Computed values

r2SCAN gives the (110) surface of CaNiPt [Imma] (ending in NiPt over Ca and, on the other side, ending in Ca over NiPt) a surface energy averaged over both terminations of 1.46 J/m2 and a directionally averaged mean tensile surface stress f of 1.9 N/m. r²SCAN+U predicts that the (111) BaSrMnWO6 surface [F-43m, #216] (a half layer of Mn termination above BaO3 and, on the other side, a half layer of Mn termination above SrO3) has a surface energy averaged over both terminations of 1.06 J/m2, an occupied surface-state energy referenced to the valence band top of 0.14 eV, a bulk CBM minus lowest unoccupied surface-state energy of 0.81 eV and a directionally averaged mean tensile surface stress f of 0.0 N/m. r2SCAN gives the (210) ordered Ga0.25Al0.75As surface [P-43m, #215] (Ga (out of GaAl) termination above a half layer of As, a half layer of Al and 2 As and, on the other side, a half layer of Al termination above a half layer of As, Al (out of GaAl) and 2 As) a surface energy averaged over both terminations of 1.00 J/m2, a bulk CBM minus lowest unoccupied surface-state energy of 0.18 eV and a directionally averaged mean tensile surface stress f of 0.2 N/m. r2SCAN predicts that the (010) LaNiO3 surface [Pnma, #62] (LaO termination above O and, on the other side, O termination above Ni) has a surface energy averaged over both terminations of 1.70 J/m2 and a directionally averaged mean tensile surface stress f of 2.5 N/m. r2SCAN predicts that the (01-12) Ti5Si surface [R32, #155] (TiSi termination above Ti and, on the other side, Ti termination above Ti and Ti) has a surface energy averaged over both terminations of 2.17 J/m2 and a directionally averaged mean tensile surface stress f of 2.0 N/m. r2SCAN predicts that the (101) Zr4GaSi surface [I422, #97] (Zr termination above Ga and, on the other side, Zr termination above Si) has a surface energy averaged over both terminations of 1.94 J/m2 and a directionally averaged mean tensile surface stress f of 1.9 N/m. r2SCAN predicts that the (100) LaCF surface [C2/m, #12] (a half layer of La termination above F and, on the other side, a half layer of La termination above C) has a surface energy averaged over both terminations of 1.24 J/m2 and a directionally averaged mean tensile surface stress f of 0.2 N/m. r2SCAN gives the (01-11) Ba5V5O14 surface [P-3m1, #164] (Ba termination above O and, on the other side, Ba termination above Ba and O) a surface energy averaged over both terminations of 0.90 J/m2 and a directionally averaged mean tensile surface stress f of 0.7 N/m. r2SCAN predicts that the (101) CaLaIr2Ga surface [Imm2, #44] (La termination above 2 Ir and, on the other side, Ga termination above Ca) has a surface energy averaged over both terminations of 1.13 J/m2 and a directionally averaged mean tensile surface stress f of 1.8 N/m. r²SCAN+rVV10 predicts that the (110) ordered Mg0.25Cd0.25Zn0.5Se surface [I-42m, #121] (Zn2Se2 termination above MgCdSe2 and, on the other side, MgCdSe2 termination above Zn2Se2) has a surface energy averaged over both terminations of 0.54 J/m2 and a directionally averaged mean tensile surface stress f of 0.4 N/m. r2SCAN predicts that the (11-20) surface of La6PtSn2 [P-62m] (ending in La over 2 La and, on the other side, ending in 2 La over PtSn2) has a surface energy averaged over both terminations of 0.78 J/m2 and a directionally averaged mean tensile surface stress f of 1.0 N/m. r2SCAN gives the (110) Nb3Ru5B2 surface [P4/mbm, #127] (a half layer of Ru termination above B and, on the other side, a half layer of Ru termination above Nb2Ru2B2) a surface energy averaged over both terminations of 3.03 J/m2 and a directionally averaged mean tensile surface stress f of 2.4 N/m.